Task: estimate the r2SCAN meta-GGA result for KLi2Bi (R-3m).
Answer: formation energy -0.61 eV atom⁻¹

Q: What does r2SCAN meta-GGA give for Cu2ZnGeTeS3 (Cm)?
A: The formation energy is -0.45 eV atom⁻¹.

Q: What does HSE06 hybrid DFT give for Ti2TaAl3 (Cmmm)?
A: The formation energy is -0.41 eV atom⁻¹.

Task: estimate the DFT-LDA result for CaPdAl6 (P4/mmm).
Answer: formation energy -0.41 eV atom⁻¹

Q: What does OFR2 give for Ti3PtN (Pm-3m)?
A: The formation energy is -1.32 eV atom⁻¹.

Task: estimate the optB88-vdW result for LaAuAl (Imm2) (remark: doubtful: it includes the strain energy of another functional's geometry).
Answer: formation energy -0.78 eV atom⁻¹

Task: estimate the r2SCAN+D3(BJ) result for CuRhF4 (Cmmm).
Answer: formation energy -1.58 eV atom⁻¹

Task: estimate the r2SCAN+D4 result for InGa2N2As (Imm2) (remark: doubtful: it includes the strain energy of another functional's geometry).
Answer: formation energy -0.24 eV atom⁻¹

Task: estimate the HSE06 hybrid DFT result for HfGaSi (Imma).
Answer: formation energy -0.19 eV atom⁻¹

Task: estimate the GGA-PBEsol result for MgZrSiO5 (Cc).
Answer: formation energy -3.04 eV atom⁻¹

Q: What does TPSS give for TiNbV2N4 (P3m1)?
A: The formation energy is -1.08 eV atom⁻¹.

Task: estimate the revTPSS result for Ga2Al4N3As3 (Pmm2) (remark: doubtful: it includes the strain energy of another functional's geometry).
Answer: formation energy -0.52 eV atom⁻¹

Task: estimate the LDA+SOC result for LuAg2In (Fm-3m) (remark: doubtful: it includes the strain energy of another functional's geometry).
Answer: formation energy -0.35 eV atom⁻¹

Task: estimate the GGA-PBEsol result for Cu6InSn (P-6m2).
Answer: formation energy -0.01 eV atom⁻¹

Q: What does GGA-PBEsol give for TiWRhAl3 (Amm2)?
A: The formation energy is -0.43 eV atom⁻¹.

Task: estimate the GGA-PBEsol result for CaZn3Te4 (P-4m2).
Answer: formation energy -0.59 eV atom⁻¹

Q: What does r2SCAN+D3(BJ) give for ZrPbS3Se (Cmc2_1)?
A: The formation energy is -1.07 eV atom⁻¹.

Task: estimate the GGA-PBEsol result for CsKCd2P2 (P-3m1).
Answer: formation energy -0.33 eV atom⁻¹

Q: What does r2SCAN+SOC give for Ti3WRu4 (P4/mmm) (remark: doubtful: it includes the strain energy of another functional's geometry)?
A: The formation energy is -0.56 eV atom⁻¹.

Task: estimate the BEEF-vdW result for Zr3Au6Fe2Co (C2/m).
Answer: formation energy -0.11 eV atom⁻¹

Task: estimate the PET-OMAD-S (machine-learned potential) result for MgHgS2 (R3m).
Answer: formation energy -0.80 eV atom⁻¹

Q: What does BLYP give for MgSn2Te3 (P-3m1)?
A: The formation energy is -0.50 eV atom⁻¹.

Q: What does SevenNet-0 (machine-learned potential) give for Rh2Ga2Ge (P-3m1)?
A: The formation energy is -0.56 eV atom⁻¹.

Task: estimate the GGA-PBEsol result for KHCl2 (R-3m).
Answer: formation energy -1.32 eV atom⁻¹